{"compound": "elpasolite K2NaScF6", "space_group": "Fm-3m", "method": "r2SCAN meta-GGA", "electron band mass [m0]": 18.00}
{"compound": "tetragonal La2Zn2SbAsO2", "space_group": "P4mm", "method": "r2SCAN meta-GGA", "electron band mass [m0]": 0.22}
{"compound": "monoclinic Cr2Si2O7", "space_group": "C2/m", "method": "r²SCAN+U", "electron band mass [m0]": 2.90}
{"compound": "monoclinic K2TlCrBr6", "space_group": "P21/c", "method": "r²SCAN+U+rVV10", "electron band mass [m0]": 19.00}
{"compound": "Ba2TaWO6", "space_group": "Fm-3m", "method": "r²SCAN+U", "electron band mass [m0]": 0.64}
{"compound": "triclinic C16H11ClOSe", "space_group": "P-1", "method": "r²SCAN+rVV10", "electron band mass [m0]": 6.40}
{"compound": "rhombohedral SrNi4O8", "space_group": "R-3m", "method": "r²SCAN+U", "electron band mass [m0]": 2.80}
{"compound": "rhombohedral NaSmS2", "space_group": "R-3m", "method": "r2SCAN meta-GGA", "electron band mass [m0]": 0.55}